Simulation summary

We ran r2SCAN+rVV10 on TlGe2IBr4 [I4/mcm] and found that its magnetic moment per atom is 0.0 μB/atom.

We ran r2SCAN+rVV10 on La3GaBr3 [Pm-3m] and found that its calculated band-gap energy is 0.0 eV.

When LiMgGaTeO6 [R3, rhombohedral] is calculated with a calculation of effective masses (r2SCAN on HSE06's structure, without spin-orbit coupling), the average hole effective mass is 3.81 m_e, the electron DOS mass is 0.43 m_e, the minimum directional electron effective mass is 0.37 m_e, the heaviest principal electron mass is 0.49 m_e, the energy separation to the next conduction band at the CBM is 4.93 eV and the density of states effective mass of holes m_dh is 12.11 m_e.

We ran r2SCAN, with a core hole on Heusler LiNi2Ge [Fm-3m, cubic] (element: Ni) and found that its site-averaged nickel 2p3/2 XPS binding energy calculated with a core hole is 852.34 eV and its maximum Ni 2p3/2 BE difference between sites is 0.00 eV.

When Sn5SiO4(PO4)2 [Cc] is calculated with r2SCAN+rVV10, the enthalpy of formation is -2.0 eV atom⁻¹.

We ran r2SCAN+rVV10 on MgAl2Te4 [Fd-3m] and found that its atomic volume is 29 Å³ per atom.

We ran r2SCAN on Cs2LiF3 [Cmcm, orthorhombic] and found that its atomic volume is 21 Å³ per atom.

When Cl2O [I41/amd, tetragonal] is calculated with r2SCAN+rVV10, the V_zz(Cl) is 63.10 10²¹ V/m², the EFG asymmetry parameter η at Cl is 0.06, the ³⁵Cl nuclear quadrupole resonance frequency is 62.37 MHz and the ³⁵Cl NQCC is 124.65 MHz.

When Tb2PbC [P63/mmc] is calculated with PBEsol (remark: 4f moments left out), the magnetic moment per atom is 0.0 μB/atom.

When LuScNi3B6 [Amm2, orthorhombic] is calculated with r2SCAN, the enthalpy of formation is -0.6 eV atom⁻¹.

We ran PBEsol on CsZnAlS3 [Amm2, orthorhombic] and found that its density ρ is 3.70 g/cm³.

We ran r2SCAN+rVV10 on Be2SbI [I-42d] and found that its total (electronic + ionic) dielectric constant is 10.